{"formula": "RuNiPtAl3", "sg": "C2/m, monoclinic", "xc": "PBEsol", "average DOS within approximately ±0.4 eV of the Fermi level [states/eV per atom]": 0.380, "RuNi2Al3–RuPt2Al3 mixing energy (Cmmm endmembers as reference) [meV atom⁻¹]": 8.815}
{"formula": "TlGaSeTe", "sg": "R3m", "case": "sheet, 1 layer", "xc": "PBE+D3(BJ)", "average DOS within approximately ±0.2 eV of the Fermi level [states/eV per atom]": 0.102}
{"formula": "TiMoN2", "sg": "P-3m1", "case": "neutral B interstitial, 36-atom cell, from the pure elements", "xc": "r2SCAN", "defect formation enthalpy ΔHf [eV]": 2.36}
{"formula": "wurtzite AlP", "sg": "P63mc", "xc": "PBEsol", "volume [Å3/atom]": 20.4}
{"formula": "CaPbB4C4", "sg": "I422", "xc": "optB88-vdW", "calculated bandgap [eV]": 0.36}
{"formula": "Bi2Sb2Se3Te3", "sg": "C2/m, monoclinic", "case": "2D form, 2 layers", "xc": "PET-MAD-S 1.6+D3(BJ) (machine-learned potential)", "energy of cleavage [J m⁻²]": 0.36}
{"formula": "Hf5ZrN6", "sg": "C2/m", "xc": "PBE", "volume [Å3/atom]": 11.7}
{"formula": "Cd3HgZn4Se8", "sg": "R3m, rhombohedral", "xc": "MACE-MPA-0 (machine-learned potential)", "heat of formation [eV/atom]": -0.60}